DFT results

learned potential, on a structure that it relaxed and DFT didn't gives the (001) surface of Zr5Co4Ni (P4/mmm) (slab: large) a S adsorption energy from a machine-learned potential (geometry optimized with that potential, not DFT) of -3.87 eV.

r2SCAN gives La3PtSn3 (C2/m) a formation enthalpy of -1.00 eV per atom.